Calculated properties

According to r²SCAN+rVV10, a bilayer of boron phosphide on MoSSe (Se-Mo-S from the bottom) with its upper layer shifted 7/12 of the cell's long diagonal from AbA Ac stacking (sites lettered from the bottom, anions in capitals, strained to a common lattice, AbA Ba is at 1/3) (remark: not checked against measurements) has an energy referenced to the AbA Ba stacking configuration of -17.09 meV per unit cell, a d_int (distance between the layers' facing atomic planes) of 3.404 Å and a potential step (top vacuum minus bottom vacuum) of -520.5 mV.

According to optB86b-vdW, a bilayer of boron phosphide on WSSe (S-W-Se from the bottom) midway between AbA Ba and AbA Cb stacking (sites lettered from the bottom, anions in capitals, strained to a common lattice) (remark: not checked against measurements; sensitive to the choice of valence shells) has an energy referenced to the AbA Ba stacking configuration of -3.70 meV per unit cell and a d_int (distance between the layers' facing atomic planes) of 3.524 Å.